First-principles data

## ordered Hf₀.₆Zr₀.₄C (Immm, no. 71)
SevenNet-l3i5 (machine-learned potential) results
Voigt–Reuss–Hill shear modulus: 162.6 GPa
Young's modulus E in the Hill approximation: 395.3 GPa

## Co₂NiPtSi₈ (P2/m, no. 10)
PET-OMat-S (machine-learned potential) results
Voigt–Reuss–Hill shear modulus: 43.84 GPa
Young's modulus E in the Hill approximation: 120.7 GPa
frequency of the highest optical mode at Γ in the computed cell: 397.0 cm⁻¹
mixing enthalpy with respect to R-3m CoNiSi₄ and R-3m CoPtSi₄: 7.383 meV/atom
isotropic Poisson ratio (VRH): 0.377
longitudinal wave velocity of the polycrystalline aggregate: 6.075 km s⁻¹

## Cd₂ZnO₃ (C2/m, no. 12)
MACE-MPA-0 (machine-learned potential) results
Voigt–Reuss–Hill shear modulus: 47.90 GPa
Young's modulus E in the Hill approximation: 128.5 GPa
frequency of the highest optical mode at Γ in the computed cell: 430.1 cm⁻¹
isotropic Poisson ratio (VRH): 0.341
longitudinal wave velocity of the polycrystalline aggregate: 5.142 km s⁻¹
polycrystalline shear wave velocity: 2.524 km s⁻¹

## HfZrGeSiO₈ (I-4, no. 82)
SevenNet-l3i5 (machine-learned potential) results
Voigt–Reuss–Hill shear modulus: 84.90 GPa
Young's modulus E in the Hill approximation: 225.5 GPa
C11: 371.8 GPa
C12: 182.6 GPa
C13: 144.1 GPa
C33: 302.8 GPa

## Hf₃Ti₃Mo₂N₄ (C2, no. 5)
PET-OMAD-S (machine-learned potential) results
Voigt–Reuss–Hill shear modulus: 84.07 GPa
Young's modulus E in the Hill approximation: 219.2 GPa
frequency of the highest optical mode at Γ in the computed cell: 650.9 cm⁻¹
mixing enthalpy with respect to Imm2 Ti₃MoN₂ and Imm2 Hf₃MoN₂: 17.27 meV/atom
isotropic Poisson ratio (VRH): 0.304
longitudinal wave velocity of the polycrystalline aggregate: 5.556 km s⁻¹

## I₃ClF₁₂ (Cm, no. 8)
PET-MAD-S 1.6+D3(BJ) (machine-learned potential) results
Voigt–Reuss–Hill shear modulus: 7.63 GPa
Young's modulus E in the Hill approximation: 20.36 GPa
frequency of the highest optical mode at Γ in the computed cell: 675.5 cm⁻¹
mixing enthalpy with respect to Cmc21 IF₃ and Cmc21 ClF₃: 7.593 meV/atom
isotropic Poisson ratio (VRH): 0.334

## LiCuHf₂Se₅ (Cmcm, no. 63)
MACE-MPA-0+D3(BJ) (machine-learned potential) results
Voigt–Reuss–Hill shear modulus: 24.69 GPa
Young's modulus E in the Hill approximation: 62.98 GPa
frequency of the highest optical mode at Γ in the computed cell: 226.5 cm⁻¹
isotropic Poisson ratio (VRH): 0.275
longitudinal wave velocity of the polycrystalline aggregate: 3.322 km s⁻¹
polycrystalline shear wave velocity: 1.849 km s⁻¹

## Au3In2GaSb2 (Pmm2)
PET-OMAD-S (machine-learned potential) results
Voigt–Reuss–Hill shear modulus: 13.75 GPa
Young's modulus E in the Hill approximation: 38.66 GPa
frequency of the highest optical mode at Γ in the computed cell: 199.0 cm⁻¹
mixing enthalpy with respect to Pmm2 Au₃In₃Sb₂ and Pmm2 Au₃Ga₃Sb₂: 5.582 meV/atom
isotropic Poisson ratio (VRH): 0.406
longitudinal wave velocity of the polycrystalline aggregate: 2.957 km s⁻¹

## ordered AlAs₀.₈Sb₀.₂ (R3m, no. 160)
PET-OMAD-S (machine-learned potential) results
Voigt–Reuss–Hill shear modulus: 33.00 GPa
Young's modulus E in the Hill approximation: 84.08 GPa
C11: 110.0 GPa
C12: 39.74 GPa
C13: 33.55 GPa
C33: 124.6 GPa

## MnNiTiO₄ (Imma, no. 74)
rigid-ion Morse (force field) results
remark: not the ground state
Voigt–Reuss–Hill shear modulus: 71.85 GPa
Young's modulus E in the Hill approximation: 186.0 GPa
frequency of the highest optical mode at Γ in the computed cell: 813.6 cm⁻¹
mixing enthalpy with respect to Fd-3m Ni₂TiO₄ and Fd-3m Mn₂TiO₄: 12.41 meV/atom
isotropic Poisson ratio (VRH): 0.294
longitudinal wave velocity of the polycrystalline aggregate: 7.166 km s⁻¹

## Mg₂Cd₄Te₅S (Cm, no. 8)
PET-MAD-S 1.6 (machine-learned potential) results
Voigt–Reuss–Hill shear modulus: 14.61 GPa
Young's modulus E in the Hill approximation: 39.05 GPa
frequency of the highest optical mode at Γ in the computed cell: 308.7 cm⁻¹
mixing enthalpy with respect to Imm2 MgCd₂S₃ and Imm2 MgCd₂Te₃: 9.057 meV/atom
isotropic Poisson ratio (VRH): 0.337
longitudinal wave velocity of the polycrystalline aggregate: 3.461 km s⁻¹

## Sn2SiGe3 (Cm)
PET-OMat-S (machine-learned potential) results
Voigt–Reuss–Hill shear modulus: 34.07 GPa
Young's modulus E in the Hill approximation: 83.56 GPa
isotropic Poisson ratio (VRH): 0.226
theoretical Vickers hardness (H_v, empirical model): 5.145 GPa
longitudinal wave velocity of the polycrystalline aggregate: 4.418 km s⁻¹
polycrystalline shear wave velocity: 2.628 km s⁻¹